WC gives Ge₂C₃ (space group #12) (remark: doubtful: it includes the strain energy of another functional's geometry) an energy of formation of 0.9 eV/atom.
WC gives Ga₄Zn₂InMgBa₂ (space group #21) an energy of formation of -0.4 eV/atom.
r²SCAN+D3(BJ) gives Au₃SbSeTe₃ (space group #160) an energy of formation of 0.1 eV/atom.
r²SCAN+D3(BJ)-ATM predicts that BiSbO4 (space group P1) (remark: doubtful: it includes the strain energy of another functional's geometry) has an energy of formation of -1.3 eV/atom.